Calculated properties

barium ruthenium niobium oxide (Ba2RuNbO6) in I41/amd, double counting: following, bands: pbesol, kelvin: 600 | PBEsol+DMFT at 600 K, paramagnetic | computed paramagnetic-phase band gap from dynamical mean-field theory 0.0 eV | mass renormalisation factor within DMFT 1.93 | linear specific-heat coefficient γ (DMFT, per f.u.) 16.0 mJ/(mol K²) | largest screened local moment along one axis from paramagnetic DMFT 0.58 μ_B | largest unscreened (instantaneous) local moment along one axis within DMFT 1.39 μ_B
lithium calcium nickel nitride (LiCa4Ni3N4) in Pccm, double counting: fixed, bands: r2scan, kelvin: 600 | r2SCAN+DMFT at 600 K with a fixed double counting, paramagnetic | computed paramagnetic-phase band gap from dynamical mean-field theory 0.0 eV | largest screened local moment along one axis from paramagnetic DMFT 0.44 μ_B | largest unscreened (instantaneous) local moment along one axis within DMFT 1.07 μ_B
ZrNbMn4 intermetallic in R3m, double counting: fixed, bands: r2scan, kelvin: 600 | r2SCAN+DMFT at 600 K with a fixed double counting, paramagnetic | computed paramagnetic-phase band gap from dynamical mean-field theory 0.0 eV | largest screened local moment along one axis from paramagnetic DMFT 1.12 μ_B | largest unscreened (instantaneous) local moment along one axis within DMFT 2.35 μ_B
yttrium scandium iron silicide (YSc3Fe6Si2) in P3m1, double counting: fixed, bands: pbesol, kelvin: 600 | PBEsol+DMFT at 600 K with a fixed double counting, paramagnetic | computed paramagnetic-phase band gap from dynamical mean-field theory 0.0 eV | mass renormalisation factor within DMFT 2.81 | linear specific-heat coefficient γ (DMFT, per f.u.) 248.8 mJ/(mol K²) | largest screened local moment along one axis from paramagnetic DMFT 1.20 μ_B | largest unscreened (instantaneous) local moment along one axis within DMFT 2.09 μ_B